Computed values

With revPBE, we obtain for rhombohedral LaYAl2O6 in R32 a calculated band gap of 4.67 eV.

Calculations on rhombohedral Mg2Zn3Se5 in R3m with LAK yield a hole mass (harmonic mean over directions) of 0.460 m_e.